Computed values

a-SiBON (24.3 at.% Si, 16.9 at.% B, 28.2 at.% O and 30.6 at.% N)
functional: r²SCAN+rVV10
remark: a learned potential made the glass; the cells have voids
mean Z*_B: 2.07 e
mean Z*_N: -2.08 e
mean Z*_O: -1.79 e
mean Z*_Si: 3.27 e

a-As-Ge-Se-Te (28 at.% Ge, 25 at.% Se and 16 at.% Te, balance As)
functional: r²SCAN+rVV10
remark: a learned potential made the glass
mean Z*_As: 0.14 e
mean Z*_Ge: 1.95 e
mean Z*_Se: -1.64 e
mean Z*_Te: -1.11 e

a-As-Te-Ge (41 at.% Te and 18 at.% Ge, balance As)
functional: r²SCAN+rVV10
remark: a learned potential made the glass
mean Z*_As: 0.22 e
mean Z*_Ge: 1.83 e
mean Z*_Te: -1.01 e

amorphous Si76Zr24 oxide
functional: r²SCAN+rVV10
remark: a learned potential made the glass; the cells have voids
mean Z*_O: -1.80 e
mean Z*_Si: 3.35 e
mean Z*_Zr: 4.38 e

a-Se-Sb-Ag (35 at.% Sb and 15 at.% Ag, balance Se)
functional: r²SCAN+rVV10
remark: a learned potential made the glass
mean Z*_Ag: 1.12 e
mean Z*_Sb: 2.87 e
mean Z*_Se: -2.35 e

amorphous Hf60Al40 oxynitride with 50% N
functional: r²SCAN+rVV10
remark: a learned potential made the glass
mean Z*_Al: 2.94 e
mean Z*_Hf: 4.62 e
mean Z*_N: -3.00 e
mean Z*_O: -2.48 e

a-IZO (Zn:In = 62:38)
functional: r²SCAN+rVV10
remark: a learned potential made the glass
mean Z*_In: 3.16 e
mean Z*_O: -2.11 e
mean Z*_Zn: 2.11 e

amorphous silicon strontium aluminum oxide (Sr/(Si+Sr+Al) = 0.34, Al/(Si+Sr+Al) = 0.15)
functional: r²SCAN+rVV10
remark: a learned potential made the glass
mean Z*_Al: 2.63 e
mean Z*_O: -1.75 e
mean Z*_Si: 3.04 e
mean Z*_Sr: 2.42 e

amorphous aluminum strontium silicon oxide (Sr/(Al+Sr+Si) = 0.31, Si/(Al+Sr+Si) = 0.1)
functional: r²SCAN+rVV10
remark: a learned potential made the glass
mean Z*_Al: 2.54 e
mean Z*_O: -1.83 e
mean Z*_Si: 2.98 e
mean Z*_Sr: 2.42 e

amorphous Zr52Y48 oxide
functional: r²SCAN+rVV10
remark: a learned potential made the glass
mean Z*_O: -2.52 e
mean Z*_Y: 3.84 e
mean Z*_Zr: 4.95 e

amorphous 87SiO2-10.2Y2O3-2.8B2O3 (mol%)
functional: r²SCAN+rVV10
remark: a learned potential made the glass
mean Z*_B: 2.16 e
mean Z*_O: -1.71 e
mean Z*_Si: 3.23 e
mean Z*_Y: 3.50 e

amorphous As34In9Se57
functional: r²SCAN+rVV10
remark: a learned potential made the glass
mean Z*_As: 1.58 e
mean Z*_In: 2.96 e
mean Z*_Se: -1.42 e